crystal & symmetry & theory & result \\
\hline
ScMg5Au4 & Pmn21 & r²SCAN & atomic volume 18.6 Å³/atom \\
Fe₂RhPt & I4/mmm & r²SCAN & atomic volume 13.7 Å³/atom \\
LaRhPb2 & Cmcm & GGA-PBE & atomic volume 25.8 Å³/atom \\
Ag3ReO5 & R-3 & r²SCAN & net magnetic moment μ 0.00 μ_B/atom \\